amorphous-phase InGaZnO$_4$, O atom (bonded to 1 In, 2 Ga and 1 Zn; 2.90 Å from the defect) at an O vacancy (charge +2; the missing O was bonded to 2 In and 1 Ga; nearest metals Ga at 2.1 Å, In at 2.5 Å, In at 2.5 Å, Ga at 2.6 Å and Ga at 3.3 Å); r²SCAN (remark: such values missed their lab check; a learned potential made the glass); quadrupole coupling C_Q of ¹⁷O: 2.22 MHz; field-gradient asymmetry η: 0.62